| crystal | symmetry | theory | average volume per atom [A^3/atom] |
|---|---|---|---|
| NiCu6Al | P4/mmm | DFT-PBEsol | 11.5 |